First-principles data

wurtzite GaN in P63mc, In on Ga's site next to Si on Ga's site, charge +1, C1 symmetry, local vibrational mode: the 5th highest of 7, in a phonon gap | r²SCAN | angle between the c axis and the displacement of the defect Si atom: 86 °